product complex of the vapor-phase ligand redistribution In(CH3)3 + AlI3 → In(CH3)2I + Al(CH3)I2, multiplicity: singlet; ωB97X-D3(BJ); d(Al–C) for the bond formed by the reaction 1.94 Å; Mayer bond order of the Al–C bond formed in the reaction 1.17
activated complex in the gas-phase protolytic reaction between AlH(CH3)2 and N2H4 that yields AlH(NH2NH)(CH3) and CH4, on the S = 0 spin surface; ωB97X-D3(BJ); Al···C separation in the bond undergoing cleavage 2.18 Å; MBO(Al–C) for the breaking bond 0.58; H···N separation in the bond undergoing cleavage 1.35 Å; MBO(H–N) for the breaking bond 0.38; interatomic distance R(Al-N) of the incipient bond 1.92 Å; Mayer bond order of the incipient Al···N bond 0.74
transition state of the gas-phase ligand exchange Rh(C2H4)2Cp + Al(CH3)3 → Rh(C2H4)2(CH3) + Al(CH3)2Cp, step 2 of the 2-step path with 2S+1 = 1; ωB97X-D3(BJ); d(Al–C) for the bond formed by the reaction 2.18 Å; Mayer bond order of the Al–C bond formed in the reaction 0.54
gaseous Al(iBu)Cl2, name: dichloro(isobutyl)aluminium; ωB97X-D3(BJ); center–ligand internuclear distance R(Al–C) 1.930 Å; center–ligand internuclear distance R(Al–Cl) 2.090 Å; min ∠C-Al-Cl 120 deg; largest ∠C–Al–Cl 123 deg; ∠Cl–Al–Cl 116 deg